Formula; Space group; System; Functional; Remark; Result
bare ZnO(10-10) in the wurtzite structure; -; ordered monolayer of the phosphonic acid C12H11O3P (R-PO(OH)2 → RPO3H* + H*, R = biphenyl-4-yl, H* on a surface anion), packing density 2.98 molecules/nm², 1 per supercell; BEEF-vdW on rev-vdW-DF2 geometries; not checked against measurements; average reaction energy per adsorbate (uncoated surface and gas as reference, negative = favourable) -3.44 eV
gaseous TiF4(C2H4); -; name: (ethylene)tetrafluorotitanium; binary-encounter-Bethe (BEB) theory on G0W0 levels//ωB97X-D3(BJ); not checked against measurements; "electron-impact TICS at 100 eV 12.9 Å²; electron-impact TICS at 200 eV 11.3 Å²; electron-impact TICS at 500 eV 7.29 Å²; electron-impact TICS at 1000 eV 4.59 Å²"
•N≡Ga3 dangling bond with an added H, near the interface of Si₃N₄ on GaN(1-100); -; at a depth of 1.1 Å in the GaN from interface 2; r2SCAN; "one site in one model; a lower structure may be missing; not checked against measurements"; "detachment energy of hydrogen as a free atom, with the charge state staying at 0 4.60 eV; binding energy relative to an isolated H atom (positive if bound) with the Fermi level at the valence band maximum of GaN 4.60 eV; binding energy relative to an isolated H atom with the Fermi level at midgap of GaN (positive = bound) 4.47 eV; Eb vs. free H atom (EF = Ec of GaN, > 0 if bound) 3.29 eV"
O-deficient site (V_O) with added Cl close to the a-HfO₂/a-SiO₂ interface; -; depth in a-HfO₂ = 2.7 Å, relative to interface 1; HISS; "one site in one model; a metastable level in HSE06; the glass itself may hold the carrier; the same calculation in HSE06 missed its lab check"; "Fermi level above the amorphous HfO₂ VBM at which charge states +2 and +1 have equal formation energy 0.94 eV; Fermi level above the amorphous HfO₂ VBM at which charge states -1 and -2 have equal formation energy 5.86 eV; Fermi level above the amorphous HfO₂ VBM at which charge states -2 and -3 have equal formation energy 5.82 eV"
the reaction Al(CH3)3* → Al(CH3)2* + CH3* on Rh(100); -; -; optB88-vdW//rev-vdW-DF2; this method puts whole depositions too far uphill; reaction energy E_rxn, non-interacting separate adsorbates -0.20 eV
near-interface Si dangling bond with two Si and one Ge back-bonds at SiO₂ on Si-strained Si₀.₇₅Ge₀.₂₅(110); -; 0.8 Å into the Si0.75Ge0.25 from interface 2, total charge 0, reaction: Si• + HF → Si-F + H; RPBE; "one path at one site in one model; the released atom ends up bonded, not free; not checked against measurements"; "forward activation energy 1.27 eV; barrier height for the reverse reaction 1.12 eV; ΔE_rxn 0.15 eV"
diffusion of the pair of substitutional Cu and a vacancy on Ni sites along the (110) twin boundary in MnP-type NiSi; -; -; r2SCAN; not checked against measurements; E_segr vs the same defect in bulk NiSi (<0 = bound) -0.65 eV
wurtzite CdSe; P6₃mc; Ir-on-Cd substitution; r²SCAN+rVV10 with HSE06 band edges; "spin-orbit coupling matters here, and is left out; less sure for a partly filled d or f shell"; "(+/0) charge transition level above the VBM 0.78 eV; (+/0) charge transition level below the CBM 0.81 eV"
the reaction SiH2Cl2* → SiH2Cl* + Cl* on Si-terminated TaSi2(10-12) precovered with 7.9 CH3O per nm²; -; 1.53 nm² cell; optB88-vdW//rev-vdW-DF2; "the same calculation in rev-vdW-DF2 missed its lab check on clean surfaces' barriers; the layer has a lower arrangement that the search missed; the saddle has no imaginary mode on a rigid slab; the surface itself rearranges; counts from the reactant's rearranged layer; the top may be too high, as its layer is in a higher form than the reactant's; the search may have missed a lower arrangement of the layer; may include a further rebuilding of the surface; a lower path, on which other bonds change too, may exist; the barrier may be too low, as DFT didn't follow the whole path; it binds differently on the clean surface"; transition-state energy relative to that on the clean surface, both referenced to the gas phase 0.94 eV
amorphous 1:4:1 indium-gallium-zinc oxide; -; "O atom (bonded to 2 Ga and 1 Zn; 3.42 Å from the defect) at an O vacancy (charge +2; the missing O was bonded to 1 In, 2 Ga and 1 Zn; nearest metals Ga at 1.9 Å, Zn at 2.2 Å, In at 2.3 Å, Ga at 2.4 Å and Ga at 3.5 Å)"; r2SCAN; "not checked against measurements; a learned potential made the glass; includes a lasting rearrangement of the glass; without the cell's charged background, about 0.2 eV higher per unit of positive charge; with the core hole its sign may differ"; "O 1s XPS binding energy shift (initial-state approximation) referenced to the mean of all O sites in the defect-free film -0.32 eV; ΔEB(O 1s, initial state) with respect to the same site in the defect-free cell -0.07 eV"
NF3 adsorbed on α-cristobalite SiO2(101) with 4.9 F per nm²; -; coverage 0.61 per nm², intact; r²SCAN+rVV10; -; "shortest nonbonded N···Si distance between adsorbate N and surface Si 3.35 Å; largest Δr(F–N) upon adsorption -0.005 Å"
non-crystalline In₂O₃; -; "O atom (bonded to 4 In; 3.08 Å from the defect) at interstitial H (charge -1; as H on metal; nearest metals In at 1.9 Å, In at 2.1 Å, In at 2.9 Å, In at 3.3 Å and In at 3.4 Å)"; LAK on r²SCAN geometries; "such values missed their lab check; a learned potential made the glass; usually not the lowest form at this charge"; ¹⁷O quadrupolar coupling constant C_Q -1.49 MHz